We ran PBEsol+DMFT on a Co-on-Mn substitution (CoMn) in Heusler MnFe2Al (1 of 8 replaced) (remark: not the ground state) and found that its highest long-lived on-site d-electron moment in the paramagnetic (PM) phase is 2.323 μB and its maximum equal-time d-shell moment is 2.792 μB.